Computed values

[PBEsol on r2SCAN+rVV10 geometries] t-Hf0.5Zr0.5O2 (101) slab in vacuum (P42/nmc, 6 cation layers), hkl referred to a 3.6×3.6×5.2 Å cell, Hf/Zr alternating planes, clean surfaces, 2 In substituting Hf and 1 O vacancy per 45 Å², dopants in the topmost cation layer (remark: the same calculation in r2SCAN+rVV10 missed its lab check; includes the doped film's leaving its phase; the doped film is only metastable with the dopants in the middle; includes a rearrangement of a face with the dopants in the middle): segregation energy from the film's middle (negative if favorable) = -0.852 eV per In
[r2SCAN on r2SCAN+rVV10 geometries] a free-standing (10-10) film of 6 cation layers cut from wurtzite (P63mc) AlN, 3×2 cell, bare, doped with 1 In for Al per 92 Å² cell, dopants in the outermost cation layer (remark: the same calculation in r2SCAN+rVV10 missed its lab check): segregation energy from the film's middle (negative if favorable) = -0.756 eV per In
[one-shot HSE06 on r2SCAN+rVV10 orbitals and geometries] a free-standing (-111) film of 6 cation layers cut from monoclinic (P21/c) ZrO2, bare, doped with 2 In for Zr and 1 O vacancy per 44 Å² cell, dopants in the outermost cation layer (remark: the same calculation in r2SCAN+rVV10 missed its lab check): segregation energy from the film's middle (negative if favorable) = -0.799 eV per In
[LDA on r2SCAN+rVV10 geometries] unsupported (110) slab of rutile TiO2 (space group P42/mnm) containing 6 cation layers, p(2×1), clean surfaces, 2 In on Ti sites plus 1 O vacancy per 38 Å², dopants one cation layer below the surface (remark: the same calculation in r2SCAN+rVV10 missed its lab check): segregation energy from the film's middle (negative if favorable) = -0.202 eV per In